According to r2SCAN + a wind-force scattering model, the hop of a host Al atom into an adjacent Al vacancy in monoclinic AlCu in C2/m (Al(2d) → Al(4i), d = 2.87 Å, Δr = (0.16, -0.5, -0.04) in fractional coordinates, final site with shortest bond to Cu of 2.43 Å, monoclinic angle β = 125°) (remark: this method missed its lab check) has an electron-wind coefficient K = Z*_wind ρ for current along the jump (negative for a push along the electron flow) of -82 μΩ cm. According to RPBE + a wind-force scattering model, the hop of a host Si atom into an adjacent Si vacancy in tetragonal Mo₅Si₃ (pentamolybdenum trisilicide) in I4/mcm (jump from Si Wyckoff position 4a to a symmetry-equivalent site, length 2.45 Å, fractional displacement (0, 0, -0.5)) (remark: the same calculation in r2SCAN missed its lab check; the calculated sign isn't robust; its sign is often wrong in transition metals) has an electron-wind coefficient K = Z*_wind ρ for current along the jump (negative for a push along the electron flow) of 3 μΩ cm. According to PBEsol + a wind-force scattering model, the impurity-diffusion jump of one copper atom into a neighboring gold vacancy in cubic Au (gold) in Fm3̄m (jump distance 2.92 Å, fractional displacement (0, 0.5, 0.5)) (remark: the same calculation in r2SCAN missed its lab check) has an electron-wind coefficient K = Z*_wind ρ for current along the jump (negative for a push along the electron flow) of -33 μΩ cm. According to r2SCAN + a wind-force scattering model, the hop of a host Ca atom into an adjacent Ca vacancy in orthorhombic CaSi (calcium monosilicide) in Cmcm (jump distance 3.55 Å, fractional displacement (0, 0.28, -0.5)) (remark: this method missed its lab check; the calculated sign isn't robust) has an electron-wind coefficient K = Z*_wind ρ for current along the jump (negative for a push along the electron flow) of 66 μΩ cm, an electron-wind coefficient K = Z*_wind ρ for current along b (negative for a push along the electron flow) of 138 μΩ cm and a product of resistivity and wind effective charge number, K, current along the c axis (negative if the atom is pushed with the electrons) of -100 μΩ cm. According to RPBE + a wind-force scattering model, the impurity-diffusion jump of one chromium atom into a neighboring ruthenium vacancy in hexagonal Ru (ruthenium metal) in P6₃/mmc (jump distance 2.64 Å, fractional displacement (0.33, 0.67, 0.5)) (remark: the same calculation in r2SCAN missed its lab check; the functionals differ widely; its sign is often wrong in transition metals) has an electron-wind coefficient K = Z*_wind ρ for current along the jump (negative for a push along the electron flow) of 111 μΩ cm. At the RPBE + a wind-force scattering model level, the jump of one solute Re atom into a neighboring Ag vacancy in Ag in Fm-3m (2.9 Å jump with fractional vector 0, 0.5, 0.5) (remark: the same calculation in r2SCAN missed its lab check; the functionals differ widely; not relaxed in its magnetic state) shows an electron-wind coefficient K = Z*_wind ρ for current along the jump (negative for a push along the electron flow) of -589 μΩ cm. According to r2SCAN + a wind-force scattering model, the hop of a host Al atom into an adjacent Al vacancy in cubic RuAl (ruthenium aluminide) in Pm3̄m (jump distance 2.98 Å, fractional displacement (1, 0, 0)) (remark: this method missed its lab check; not relaxed in its magnetic state; its sign is often wrong in transition metals) has an electron-wind coefficient K = Z*_wind ρ for current along the jump (negative for a push along the electron flow) of 141 μΩ cm. According to RPBE + a wind-force scattering model, the impurity-diffusion jump of one copper atom into a neighboring tungsten vacancy in cubic W (tungsten) in Im3̄m (jump distance 2.74 Å, fractional displacement (0.5, 0.5, 0.5)) (remark: the same calculation in r2SCAN missed its lab check; its sign is often wrong in transition metals) has an electron-wind coefficient K = Z*_wind ρ for current along the jump (negative for a push along the electron flow) of -78 μΩ cm. At the r2SCAN + a wind-force scattering model level, the hop of a host Ni atom into an adjacent Ni vacancy in orthorhombic Ni₂Si (dinickel silicide) in Pnma (migration path of length 2.54 Å and fractional vector [-0.29, -0.5, 0.15], initial site Ni 4c with closest neighbor Si at 2.32 Å, final site Ni 4c with closest neighbor Si at 2.29 Å) (remark: this method missed its lab check; its sign is often wrong in transition metals) shows an electron-wind coefficient K = Z*_wind ρ for current along the jump (negative for a push along the electron flow) of -138 μΩ cm, an electron-wind parameter K (Z*w ρ) for I ∥ a, counted negative when the wind drives the atom along the electron flow of -106 μΩ cm, an electron-wind coefficient K = Z*_wind ρ for current along b (negative for a push along the electron flow) of -169 μΩ cm and a product of resistivity and wind effective charge number, K, current along the c axis (negative if the atom is pushed with the electrons) of -99 μΩ cm. According to PBEsol + a wind-force scattering model, the hop of a host Al atom into an adjacent Al vacancy in cubic AlSc in Pm3̄m (jump distance 3.37 Å, fractional displacement (1, 0, 0)) (remark: the same calculation in r2SCAN missed its lab check; the scattering model may not suit this case; may depend on the cell's size; the crystal distorts easily, so it may depend on the cell; its sign is often wrong in transition metals) has an electron-wind coefficient K = Z*_wind ρ for current along the jump (negative for a push along the electron flow) of 148 μΩ cm. At the r2SCAN + a wind-force scattering model level, the hop of a host Al atom into an adjacent Al vacancy in orthorhombic AlZr in Cmcm (jump distance 4.28 Å, fractional displacement (1, -0.14, 0.5)) (remark: this method missed its lab check; not relaxed in its magnetic state; may depend on the cell's size; another atom leaves its site on the way; its sign is often wrong in transition metals) shows an electron-wind coefficient K = Z*_wind ρ for current along the jump (negative for a push along the electron flow) of -94 μΩ cm, an electron-wind parameter K (Z*w ρ) for I ∥ a, counted negative when the wind drives the atom along the electron flow of -77 μΩ cm and a product of resistivity and wind effective charge number, K, current along the c axis (negative if the atom is pushed with the electrons) of -161 μΩ cm. At the r2SCAN + a wind-force scattering model level, the hop of a host Si atom into an adjacent Si vacancy in orthorhombic TiSi₂ (titanium disilicide) in Cmcm (3.15 Å hop, Δr = (0, -0.19, 0.5) in fractional coordinates, Si 4c site (NN Si, 2.38 Å) → Si 4c site (NN Si, 2.51 Å)) (remark: this method missed its lab check; the scattering model may not suit this case; the calculated sign isn't robust; its sign is often wrong in transition metals) shows an electron-wind coefficient K = Z*_wind ρ for current along the jump (negative for a push along the electron flow) of -10 μΩ cm, an electron-wind coefficient K = Z*_wind ρ for current along b (negative for a push along the electron flow) of 25 μΩ cm and a product of resistivity and wind effective charge number, K, current along the c axis (negative if the atom is pushed with the electrons) of -85 μΩ cm.